Simulation summary

## bare Si(100) in the p(2×2) buckled-dimer reconstruction, F atom (in F3S; bonded to S; F-S 1.75 Å; one of 2 alike) of reacted SF6 (split into F3S (on Si) and 3 × F (on Si)), surface coverage 0.85 nm⁻²
HSE06 ΔSCF on r2SCAN+rVV10 geometries results
remark: its lab check passed, but had no case like this; other products may be lower
core-level F 1s binding energy (from the vacuum level of the adsorbate-free surface, calibrated to one measured line): 689.17 eV

## Si at an Al site of the [001] Σ5 (310) symmetric tilt grain boundary in θ-CuAl$_2$, most favorable segregation site, 1 solute per 0.91 nm²
r²SCAN results
shortest Si-Cu distance from the solute: 2.45 Å
shortest Si-Al distance from the solute: 2.54 Å
Bader charge of the Si solute: -1.40 e
Voronoi volume of the Si solute: 14.9 Å³

## polar orthorhombic (Pca21) ZrO2 with Ge on 6.25% of the cation sites, (111) film at +2% biaxial strain, one quasi-random Zr30Ge2O64 cell
LDA results
remark: not checked against measurements; the polar phase is strongly distorted
lattice constant a: 5.277 Å
lattice constant b: 5.029 Å
lattice constant c: 5.038 Å

## reaction NiCp(NO)* → Ni(Cp)* + NO* on Ni/Si-terminated NiSi(111)
rev-vdW-DF2 results
remark: this method puts whole depositions too far uphill
reaction energy (each species adsorbed separately): -0.96 eV

## densified SiO$_2$ glass, one H2 molecule, at one cell's limiting aperture, a ring window of 10 Si and 10 O atoms, centered 2.13 Å from the closest atom of the undeformed glass, nearest contact H–O 2.19 Å
PBE0-D3(BJ) on r2SCAN+rVV10 geometries results
remark: not checked against measurements; the glass is a bond-switching model
barrier to permeation (highest point of the easiest path through the glass, relative to the free gas): 0.43 eV
barrier to diffusion (highest point of the easiest path through the glass, relative to the lowest site): 0.59 eV

## β-Si$_3$N$_4$, defect pair of H in an interstitial position and H in an interstitial position, charge -1, spin 1/2, about Cs symmetry, nucleus: Si with 4 N at 1.74 to 1.85 Å, with the most spin, mean of 2 alike
r2SCAN on HSE06 geometries results
remark: this charge is never the stable one
net spin on the atom (in its Voronoi cell): 0.241 electrons

## cadmoselite (CdSe), Ru on the Cd site, at the chemical-potential limit giving the lowest formation energy, Δμ(Ru) = 0 eV, Δμ(Cd) = -0.63 eV (elemental references)
r2SCAN+rVV10 with HSE06 band edges results
remark: an unsure finite-size correction; not checked against measurements
formation energy with Fermi level at valence band top (charge +3): 1.65 eV

## SF$_6$ adsorption complex on clean Cu(111), coverage 1.14 per nm², reacted: split into SF3 (unbound) and 3 × F (on Cu), 3 S-F bonds opened
rev-vdW-DF2 results
remark: the same calculation in r2SCAN+rVV10 missed its lab check; other products may be lower
reactive adsorption energy from the gas (negative if exothermic): -2.08 eV

## N$_2$O adsorbed on an isolated graphene sheet, intact molecule, surface coverage 0.77 nm^-2
rev-vdW-DF2//r2SCAN+rVV10 results
adsorption energy (negative if bound): -0.16 eV

## unsupported 6-cation-layer ZrO$_2$ (100) slab cleaved from the monoclinic P21/c phase, 1 HCl(ads) per side per cell, cell area 28 Å²
one-shot HSE06 on r2SCAN+rVV10 orbitals and geometries results
remark: not checked against measurements; sensitive to the arrangement of H
change in ionisation energy from the bare film (from the bulk band edge, mean of both faces): 0.91 eV

## interstitial O in amorphous In-Zn oxide (In:Zn = 1:3), at a site where it rests at charge 0 as a peroxide ion, with O bonded to Zn at 2.08 Å, In at 2.27 Å, and O bonded to Zn at 2.02 Å, Zn at 2.02 Å, Zn at 2.05 Å, Fermi level at the conduction band minimum, against ½O2
DD-PBE0 results
remark: a learned potential made the glass; not checked against measurements, and a related check on crystals missed; one site in one model; includes a lasting rearrangement of the glass
formation energy (charge -2): -0.85 eV

## m-HfO$_2$, defect pair of H in an interstitial position and F on the O site, oxygen site having 3 hafnium neighbours, mean distance 2.08 Å, excess of spin-up over spin-down worth 1 μB at charge -1 and 0 μB at charge -2, charge -2 relaxed to a metastable form
HSE results
remark: one charge is never the lowest (negative U); one charge would lose its carrier to a band; the host also self-traps holes; such values missed their lab check
emission width at 0 K (hole capture at charge -2): 0.49 eV

## Cl substituting for Ir at the Σ5 (310)[001] symmetric tilt grain boundary in CsCl-type IrAl, one solute atom per 0.85 nm²
r²SCAN results
remark: not checked against measurements
Rice-Wang change in the work of separation per solute atom (negative if embrittling) (solute left where the cleavage finds it): -3.77 eV
change in the work of separation per area (solute left where the cleavage finds it): -0.71 J/m²
free-surface segregation energy from a substitutional site in bulk IrAl (negative if bound) (solute left where the cleavage finds it): -6.02 eV

## (0001) surface of fluorinated α-Al$_2$O$_3$, 15.3 F atoms/nm², reaction Al* + 3 F* + 3 HNMe2(g) → Al vacancy + Al(NMe2)3(g) + 3 HF(g) at a top Al atom (originally bonded to 3 O and 3 F), surface area of 1.37 nm² per cell
r2SCAN+rVV10 results
remark: this method missed its lab check on which materials etch; the last uptake includes an O atom's return to its site
overall reaction energy per atom removed: 8.03 eV

## amorphous In-Zn oxide (In:Zn = 1:5), O atom (bonded to 1 In and 3 Zn; 3.35 Å from the defect) at interstitial H (charge -1; as a hydroxyl; nearest metals In at 2.3 Å, Zn at 2.4 Å, Zn at 2.5 Å, Zn at 2.5 Å and Zn at 2.6 Å)
HSE06 on r2SCAN geometries results
remark: such values missed their lab check; a learned potential made the glass; metals trap two of the electrons, and in HSE06 such forms are almost never as stable as charge +1
quadrupole coupling C_Q of ¹⁷O: 5.86 MHz

## t-HfO$_2$ (space group P42/nmc) with 6.25% Sn on cation sites and 1.56% uncompensated V_O per O site, 0 GPa, Hf$_{30}$Sn$_2$O$_{63}$ quasirandom supercell, single configuration
GGA-PBEsol results
remark: the same calculation in r2SCAN+rVV10 missed its lab check; the tetragonal cell is distorted, and is tetragonal only on average
mean static permittivity (at fixed strain): 37.2
lowest principal static permittivity (at fixed strain): 20.6
middle principal static permittivity (at fixed strain): 43.6
highest principal static permittivity (at fixed strain): 47.4

## Si(001)-(2×1):H at an in-plane strain of +3.0%, neutral P atom on Si's site, A = 2.51 nm² per surface cell
r2SCAN+rVV10 results
remark: this method missed its lab check
segregation energy from the ninth atomic layer to the top atomic layer (negative if favourable): 0.00 eV
segregation energy from the ninth atomic layer to the second atomic layer (negative if favourable): -0.10 eV
segregation energy from the ninth atomic layer to the third atomic layer (between the dimer rows) (negative if favourable): 0.25 eV
segregation energy from the ninth atomic layer to the third atomic layer (under a dimer row) (negative if favourable): -0.26 eV
segregation energy from the ninth atomic layer to the fourth atomic layer (between the dimer rows) (negative if favourable): 0.13 eV
segregation energy from the ninth atomic layer to the fourth atomic layer (under a dimer row) (negative if favourable): -0.17 eV

## Si-doped GaAs (F-43m, 6.9×10²⁰ cm⁻³, 3.12% of Ga sites substituted), periodically doped with neutral impurities, r2SCAN cell parameters from before doping
r²SCAN results
remark: the same calculation in HSE06 missed its lab check
change from spin-orbit coupling in the optical effective mass (undoped host with as many electrons in rigid bands): 0.0 %

## substitutional W on the Al site at the Σ3 (111)[1-10] symmetric tilt grain boundary of CsCl-type RhAl, one impurity atom per 0.61 nm²
RPBE results
remark: not checked against measurements; the fracture surfaces are metastable
Rice-Wang change in the work of separation per solute atom (negative if embrittling) (solute at its most stable site on either fracture surface): -1.22 eV

## amorphous InGaZnO4 of low density (4.75 g/cm³), In atom (bonded to 5 O; 3.54 Å from the defect) at interstitial H (charge +1; as a hydroxyl; nearest metals Zn at 2.4 Å, In at 2.5 Å, Zn at 2.8 Å, Zn at 2.9 Å and Ga at 3.2 Å)
r²SCAN results
remark: such values missed their lab check, which had only other elements; a learned potential made the glass; includes a lasting rearrangement of the glass
quadrupole coupling C_Q of ¹¹⁵In: -85 MHz
field-gradient asymmetry η: 0.46

## wurtzite AlN, defect pair of H in an interstitial position and H in an interstitial position, most favourable atomic arrangement for each defect charge
r²SCAN results
remark: the pair may not be bound; not checked against measurements
relaxation volume (charge -2, Fermi level at the valence band top): 8.1 Å³
relaxation volume (charge -2, Fermi level at the conduction band bottom): -5.4 Å³
slope of the formation energy with tensile biaxial strain in the (001) plane (charge -2, Fermi level at the valence band top): -278 meV/%
slope of the formation energy with tensile strain under uniaxial stress along [100] (charge -2, Fermi level at the valence band top): -99 meV/%

## gas-phase dissociative ionization e⁻ + PbMe2 → PbMe + CH3⁺ + 2 e⁻
r2SCAN-D4//ωB97X-D3(BJ) results
remark: not checked against measurements
thermochemical threshold energy at 0 K: 11.84 eV

## CH$_3$CO on Mo(110)
rev-vdW-DF2 results
shortest bond from adsorbate C to surface Mo: 2.17 Å
shortest bond from adsorbate O to surface Mo: 2.08 Å
C-H bond length within the adsorbate: 1.10 Å
C-C bond length within the adsorbate: 1.51 Å
C-O bond length within the adsorbate: 1.43 Å

## amorphous In-Ga-Zn-O (In:Ga:Zn = 1:3:6), O atom (neighbours Zn at 1.86 Å (which has 4 O), Zn at 1.90 Å (5 O), Zn at 1.92 Å (4 O)), pristine, quenched model 1
HSE06 ΔSCF on r2SCAN geometries results
remark: not checked against measurements; a learned potential made the glass
core-level O 1s binding-energy shift (relative to its element's mean in the defect-free film): -0.98 eV

## ligand-exchange intermediate for AlCl3(g) + Al(C2H5)3(g) → Al(C2H5)Cl2(g) + Al(C2H5)2Cl(g), singlet, both breaking and forming bonds present
ωB97M-V//ωB97X-D3(BJ) results
remark: not checked against measurements
enthalpy at 298 K relative to the separated reactants: -124.1 kJ/mol

## Mo(NMe2)4 adsorbed on bare W(110), intact molecule, surface coverage 0.88 nm^-2
r2SCAN+rVV10 results
remark: partly dissociated, with a bond stretched by over 18%; at best metastable, as a reacted form is lower in r2SCAN+rVV10
deformation energy of the surface: 0.61 eV
deformation energy of the adsorbate: 5.92 eV
interaction energy of the deformed adsorbate and surface: -11.36 eV
nonlocal dispersion term of the adsorption energy: -1.56 eV

## one Sb atom on free-standing monolayer 1H-MoS2 with three empty S columns about one ring
HSE06+rVV10 on r2SCAN+rVV10 geometries results
remark: the same calculation in r2SCAN+rVV10 missed its lab check
binding energy (at its deepest site, against the free atom, positive if bound): 4.56 eV
energy relative to the free atom (at the transition state for passing through): -3.84 eV
energy relative to an adatom on the pristine sheet (at its deepest site): -4.26 eV
energy relative to an adatom on the pristine sheet (at the transition state for passing through): -3.53 eV

## an adlayer of atomic C on N-terminated ε-TaN(10-11), 1.12 nm² cell
RPBE//rev-vdW-DF2 results
remark: not checked against measurements; lies above a mixture of thinner and denser layers in rev-vdW-DF2
mean formation energy per adsorbate (4.5 per nm², against CH4(g) and H2(g)): 2.54 eV
mean formation energy per adsorbate (5.4 per nm², against CH4(g) and H2(g)): 2.71 eV

## glassy Ga$_2$O$_3$, Ga atom (neighbours O at 1.87, 1.88, 1.95 and 2.01 Å; H at 2.12 Å; nearest metal Ga at 2.63 Å; 1.9 Å from the defect) at an O vacancy holding one H (charge 0; as H on metal; the missing O was bonded to 3 Ga; nearest metals Ga at 1.7 Å, Ga at 1.9 Å, Ga at 2.1 Å, Ga at 2.8 Å and Ga at 3.1 Å)
LAK on r2SCAN geometries results
remark: not checked against measurements; a learned potential made the glass; the isotropic part lacks core polarization; this form is never the stable one in HSE06
isotropic ⁶⁹Ga hyperfine coupling: 1175 MHz
principal ⁶⁹Ga hyperfine value (smallest in size): 1137 MHz
principal ⁶⁹Ga hyperfine value (middle in size): 1140 MHz
principal ⁶⁹Ga hyperfine value (largest in size): 1248 MHz

## the gas-phase ligand exchange SiCl(CH3)3 + Si2H6 → SiH(CH3)3 + SiH3SiH2Cl
transition-state theory with Eckart tunneling on ωB97M-V//ωB97X-D3(BJ) results
remark: not checked against measurements
log10 of the reaction probability per collision (100 °C, high-pressure limit): -30.5
log10 of the reaction probability per collision (200 °C, high-pressure limit): -25.1
log10 of the reaction probability per collision (300 °C, high-pressure limit): -21.6
log10 of the reaction probability per collision (400 °C, high-pressure limit): -19.1

## O adatom on freestanding 1L β-arsenene
HSE results
remark: such sites, shapes and spins missed their lab check
net spin moment (charge 0): 0.0 μB
distance from the O atom to its nearest neighbour, As (charge 0): 1.79 Å
height of the O atom above the sheet's outer atomic plane (charge 0): 0.69 Å
Bader charge of the O atom (charge 0): -1.20 e
net spin moment (charge -2): 0.0 μB
distance from the O atom to its nearest neighbour, As (charge -2): 1.87 Å

## ceria (CeO2) (Fm-3m), interstitial As
DD-RSH-CAM results
remark: a lower state may be missing; r2SCAN misplaces the host's 4f levels; this method missed its lab check
transition level above valence band (+3/+2): 3.32 eV
transition level below conduction band (+3/+2): 1.82 eV
transition level above valence band (+2/0): 3.62 eV
transition level below conduction band (+2/0): 1.52 eV
transition level above valence band (0/-1): 3.68 eV
transition level below conduction band (0/-1): 1.45 eV